crystal	case	theory	O–O distance at the saddle point, bond broken by the reaction [Å]	lower bound for the TS imaginary mode (magnitude) [cm^-1]
dimer-reconstructed Si(100)-(2×1) surface with each dimer atom capped by one H	etch step H2O2(g) → H2O (near the surface, with no covalent bond to it) + O (on a further Si and a further Si), with the surface's Si-Si parted (the first reaction of H2O2 near the Si-Ge back bond of (*Ge)2(*SiH)SiH; Ge in place of two of the site's Si neighbours), 1.18 nm² cell	r2SCAN+rVV10	1.74	410